Relaxed structures from a DFT study of C on Si's site next to Mg on Si's site in SiC (P63mc); 4H polytype

They can include metastable forms, forms that only their symmetry keeps from distorting, and reference structures, such as a clean host or a free molecule. Many lattices were held, and may come from another functional. Learned potentials proposed many of the starting structures, and made any amorphous part.

A supercell with the defect (49 C, 1 Mg and 46 Si atoms, charge +1, net moment 3 μB), relaxed in r2SCAN:
96
Lattice="9.2337 5.3311 0 -9.2337 5.3311 0 0 5.3311 10.0772" pbc="T T T"
Si -4.616 2.701 0.02
Si 1.561 2.679 0.013
Si -6.132 5.341 0.012
Si -3.066 5.336 0.004
Si 0.015 5.348 0.013
Si 3.052 5.329 0.019
Si -4.624 7.983 0.015
Si -1.514 7.977 0.017
Si 1.548 8.003 0.003
C -1.534 2.65 1.854
C 1.541 2.671 1.9
C -6.156 5.334 1.892
C -3.077 5.328 1.892
C 0 5.332 1.897
C 3.068 5.328 1.901
C -4.617 7.99 1.9
C -1.533 7.985 1.897
C 1.54 7.998 1.887
C 4.617 7.998 1.895
C -0.015 10.67 1.854
C 6.156 5.324 2.015
Si 0.002 1.775 2.51
Si -4.621 4.443 2.52
Si -1.537 4.439 2.514
Si 1.528 4.446 2.543
Si 4.611 4.438 2.524
Si -6.157 7.109 2.53
Si -3.074 7.103 2.528
Si 0.006 7.105 2.524
Si 3.077 7.107 2.521
Si 6.159 7.109 2.512
Si -1.534 9.757 2.525
Si 1.534 9.775 2.505
C -1.543 4.44 4.418
C 1.512 4.453 4.449
C -6.161 7.112 4.422
C -3.074 7.097 4.428
C 0.013 7.11 4.408
C 3.076 7.102 4.41
C 6.161 7.104 4.42
C -1.533 9.739 4.448
C -4.628 9.768 4.425
C 1.53 9.774 4.399
C 4.6 9.764 4.405
C -0.003 12.432 4.406
Si -3.093 5.318 5.025
Si 3.069 5.33 5.039
Si -7.706 8.003 5.043
Si -4.617 7.995 5.036
Si 1.546 8.002 5.03
Si 4.612 7.988 5.027
Si 7.699 7.995 5.031
Si -3.077 10.647 5.035
Si -0.003 10.657 5.034
Si 3.064 10.663 5.024
Si -0.032 5.366 5.065
Si -1.519 7.947 5.065
C -4.608 8 6.921
C 1.563 8.01 6.922
C 4.605 7.959 6.912
C 5.956 10.542 6.878
C -3.056 10.616 6.929
C -6.163 10.656 6.923
C -0.008 10.66 6.921
C 3.037 10.665 6.911
C -1.528 13.327 6.917
C 1.513 13.366 6.933
C -0.106 5.483 6.997
C -1.459 7.828 6.998
Si 6.147 8.824 7.541
Si 4.562 11.568 7.535
Si 1.574 6.255 7.571
Si -3.046 8.825 7.576
Si -6.158 8.89 7.558
Si 0.048 8.901 7.57
Si 3.09 8.892 7.553
Si -4.609 11.517 7.558
Si -1.535 11.543 7.557
Si 1.515 11.572 7.56
Si -0.038 14.273 7.578
C -1.062 6.494 7.698
C -1.215 6.407 9.114
C 6.164 8.674 9.392
C 4.427 11.666 9.389
C 1.6 6.237 9.455
C -6.156 8.903 9.452
C -3.07 8.889 9.458
C 0.044 8.93 9.454
C 3.092 8.893 9.452
C -4.604 11.533 9.451
C -1.522 11.535 9.453
C 1.529 11.568 9.454
C 0.003 14.22 9.459
Mg 6.286 10.737 9.895
Si -1.501 8.05 10.032
Si -9.173 10.668 10.032

A supercell with the defect (49 C, 1 Mg and 46 Si atoms, charge +1, net moment 3 μB), relaxed in HSE06:
96
Lattice="9.2337 5.3311 0 -9.2337 5.3311 0 0 5.3311 10.0772" pbc="T T T"
Si -4.617 2.705 0.021
Si 1.56 2.679 0.013
Si -6.131 5.34 0.01
Si -3.066 5.336 0.003
Si 0.015 5.35 0.012
Si 3.046 5.326 0.02
Si -4.63 7.978 0.017
Si -1.51 7.974 0.02
Si 1.549 8.003 0.002
C -1.534 2.65 1.853
C 1.541 2.671 1.901
C -6.156 5.334 1.893
C -3.078 5.327 1.893
C -0.001 5.332 1.897
C 3.067 5.327 1.903
C -4.618 7.989 1.901
C -1.533 7.985 1.898
C 1.54 7.997 1.887
C 4.617 7.998 1.895
C -0.016 10.67 1.853
C 6.154 5.322 2.014
Si 0.001 1.774 2.511
Si -4.621 4.443 2.52
Si -1.538 4.438 2.514
Si 1.526 4.446 2.544
Si 4.607 4.436 2.526
Si -6.159 7.108 2.531
Si -3.074 7.102 2.529
Si 0.007 7.105 2.525
Si 3.076 7.106 2.521
Si 6.159 7.111 2.513
Si -1.531 9.755 2.526
Si 1.534 9.775 2.504
C -1.543 4.44 4.418
C 1.511 4.453 4.45
C -6.162 7.112 4.423
C -3.074 7.097 4.429
C 0.013 7.11 4.408
C 3.076 7.101 4.41
C 6.161 7.103 4.419
C -1.533 9.738 4.447
C -4.629 9.767 4.424
C 1.529 9.774 4.398
C 4.598 9.763 4.405
C -0.003 12.432 4.406
Si -3.094 5.317 5.022
Si 3.068 5.329 5.039
Si -7.707 8.002 5.043
Si -4.617 7.995 5.036
Si 1.547 8.002 5.03
Si 4.612 7.986 5.026
Si 7.699 7.994 5.031
Si -3.077 10.646 5.034
Si -0.003 10.657 5.034
Si 3.063 10.662 5.024
Si -0.032 5.367 5.066
Si -1.518 7.947 5.066
C -4.608 8 6.921
C 1.564 8.011 6.922
C 4.604 7.958 6.913
C 5.952 10.54 6.877
C -3.055 10.615 6.929
C -6.164 10.655 6.924
C -0.008 10.66 6.921
C 3.036 10.666 6.912
C -1.528 13.328 6.918
C 1.512 13.367 6.934
C -0.108 5.488 6.999
C -1.456 7.825 7
Si 6.146 8.822 7.535
Si 4.558 11.568 7.53
Si 1.576 6.256 7.572
Si -3.044 8.824 7.577
Si -6.158 8.89 7.558
Si 0.049 8.902 7.57
Si 3.09 8.892 7.554
Si -4.609 11.516 7.558
Si -1.535 11.544 7.557
Si 1.513 11.573 7.56
Si -0.038 14.276 7.578
C -1.052 6.501 7.697
C -1.204 6.414 9.107
C 6.162 8.668 9.392
C 4.422 11.667 9.39
C 1.602 6.238 9.456
C -6.156 8.903 9.452
C -3.07 8.888 9.458
C 0.046 8.933 9.454
C 3.092 8.893 9.453
C -4.603 11.533 9.451
C -1.523 11.536 9.453
C 1.529 11.569 9.454
C 0.003 14.222 9.459
Mg 6.298 10.744 9.886
Si -1.497 8.054 10.03
Si -9.168 10.67 10.03

A supercell with the defect (49 C, 1 Mg and 46 Si atoms, charge +1, net moment 3 μB), relaxed in PBEsol:
96
Lattice="9.2337 5.3311 0 -9.2337 5.3311 0 0 5.3311 10.0772" pbc="T T T"
Si -4.616 2.697 0.017
Si 1.56 2.679 0.012
Si -6.132 5.342 0.012
Si -3.065 5.338 0.002
Si 0.015 5.348 0.013
Si 3.059 5.333 0.016
Si -4.62 7.988 0.012
Si -1.518 7.98 0.014
Si 1.549 8.003 0.002
C -1.534 2.65 1.854
C 1.54 2.671 1.9
C -6.157 5.334 1.892
C -3.078 5.328 1.892
C -0.001 5.331 1.897
C 3.067 5.327 1.902
C -4.618 7.989 1.9
C -1.534 7.984 1.897
C 1.54 7.997 1.887
C 4.616 7.999 1.896
C -0.016 10.669 1.854
C 6.157 5.324 2.026
Si 0.001 1.774 2.51
Si -4.62 4.444 2.52
Si -1.538 4.438 2.513
Si 1.527 4.446 2.544
Si 4.61 4.439 2.524
Si -6.158 7.109 2.53
Si -3.074 7.103 2.528
Si 0.006 7.105 2.523
Si 3.077 7.107 2.52
Si 6.159 7.11 2.513
Si -1.534 9.756 2.528
Si 1.533 9.775 2.504
C -1.542 4.44 4.415
C 1.511 4.453 4.449
C -6.161 7.112 4.421
C -3.074 7.097 4.426
C 0.013 7.109 4.407
C 3.076 7.102 4.41
C 6.161 7.104 4.422
C -4.629 9.768 4.426
C 1.53 9.775 4.398
C 4.601 9.765 4.406
C -0.002 12.431 4.405
C -1.533 9.737 4.452
Si -3.089 5.319 5.032
Si 3.067 5.33 5.038
Si -7.706 8.002 5.043
Si -4.617 7.993 5.036
Si 1.546 8.002 5.029
Si 4.612 7.989 5.027
Si 7.7 7.996 5.031
Si -3.077 10.647 5.032
Si -0.001 10.657 5.035
Si 3.066 10.663 5.025
Si -0.033 5.364 5.067
Si -1.52 7.946 5.068
C -4.607 8.002 6.92
C 1.561 8.009 6.92
C 4.605 7.961 6.911
C -3.056 10.615 6.928
C 5.981 10.556 6.885
C -6.165 10.656 6.923
C -0.008 10.659 6.921
C 3.04 10.665 6.91
C -1.526 13.327 6.916
C 1.512 13.368 6.933
C -0.119 5.485 6.997
C -1.462 7.817 6.998
Si 6.149 8.831 7.546
Si 4.571 11.567 7.545
Si 1.568 6.253 7.569
Si -3.043 8.823 7.574
Si -6.156 8.888 7.559
Si 0.043 8.897 7.568
Si 3.09 8.892 7.553
Si -4.608 11.517 7.558
Si -1.536 11.546 7.557
Si 1.517 11.573 7.562
Si -0.038 14.278 7.575
C -1.079 6.485 7.687
C -1.216 6.407 9.11
C 6.165 8.68 9.392
C 4.437 11.663 9.393
C 1.597 6.237 9.454
C -6.156 8.905 9.452
C -3.071 8.891 9.456
C 0.043 8.928 9.452
C 3.092 8.893 9.45
C -4.604 11.534 9.45
C -1.52 11.534 9.452
C 1.53 11.567 9.454
C 0.004 14.219 9.457
Mg 6.281 10.734 9.907
Si -1.504 8.047 10.033
Si -9.178 10.669 10.032

A supercell with the defect (49 C, 1 Mg and 46 Si atoms, charge +1, net moment 3 μB), relaxed in RPBE:
96
Lattice="9.2337 5.3311 0 -9.2337 5.3311 0 0 5.3311 10.0772" pbc="T T T"
Si -4.615 2.697 0.018
Si 1.56 2.679 0.012
Si -6.132 5.342 0.012
Si -3.065 5.337 0.002
Si 0.015 5.348 0.013
Si 3.058 5.332 0.017
Si -4.622 7.987 0.013
Si -1.517 7.98 0.015
Si 1.549 8.003 0.002
C -1.535 2.649 1.854
C 1.541 2.671 1.9
C -6.157 5.334 1.893
C -3.077 5.328 1.892
C -0.001 5.331 1.897
C 3.068 5.327 1.902
C -4.618 7.989 1.9
C -1.534 7.985 1.898
C 1.54 7.997 1.887
C 4.617 7.999 1.896
C -0.017 10.67 1.854
C 6.156 5.324 2.023
Si 0.001 1.774 2.51
Si -4.62 4.444 2.52
Si -1.538 4.438 2.514
Si 1.528 4.446 2.543
Si 4.609 4.438 2.524
Si -6.158 7.109 2.53
Si -3.074 7.103 2.528
Si 0.006 7.105 2.524
Si 3.077 7.107 2.521
Si 6.159 7.11 2.513
Si -1.533 9.756 2.527
Si 1.533 9.775 2.504
C -1.542 4.44 4.416
C 1.511 4.453 4.449
C -6.161 7.112 4.422
C -3.074 7.098 4.427
C 0.013 7.109 4.407
C 3.076 7.102 4.41
C 6.161 7.104 4.422
C -4.629 9.768 4.426
C 1.53 9.775 4.398
C 4.601 9.765 4.406
C -0.002 12.431 4.405
C -1.533 9.738 4.451
Si -3.09 5.319 5.031
Si 3.068 5.33 5.038
Si -7.706 8.002 5.043
Si -4.617 7.994 5.036
Si 1.546 8.002 5.029
Si 4.612 7.989 5.027
Si 7.7 7.995 5.031
Si -3.077 10.647 5.032
Si -0.001 10.658 5.034
Si 3.066 10.663 5.024
Si -0.032 5.364 5.066
Si -1.52 7.947 5.066
C -4.607 8.002 6.92
C 1.561 8.009 6.92
C 4.605 7.961 6.912
C -3.056 10.616 6.928
C 5.979 10.555 6.886
C -6.164 10.656 6.923
C -0.008 10.66 6.92
C 3.04 10.665 6.911
C -1.526 13.328 6.916
C 1.512 13.367 6.933
C -0.115 5.481 6.995
C -1.464 7.822 6.997
Si 6.149 8.83 7.546
Si 4.57 11.567 7.543
Si 1.569 6.253 7.569
Si -3.044 8.824 7.573
Si -6.156 8.888 7.558
Si 0.043 8.898 7.568
Si 3.09 8.892 7.553
Si -4.608 11.518 7.558
Si -1.536 11.546 7.557
Si 1.517 11.573 7.561
Si -0.037 14.276 7.575
C -1.078 6.485 7.69
C -1.219 6.405 9.114
C 6.165 8.682 9.393
C 4.437 11.662 9.394
C 1.598 6.237 9.454
C -6.156 8.904 9.451
C -3.071 8.89 9.456
C 0.043 8.928 9.452
C 3.092 8.893 9.451
C -4.604 11.534 9.45
C -1.521 11.534 9.452
C 1.53 11.568 9.454
C 0.003 14.22 9.457
Mg 6.284 10.735 9.909
Si -1.503 8.048 10.033
Si -9.177 10.668 10.032
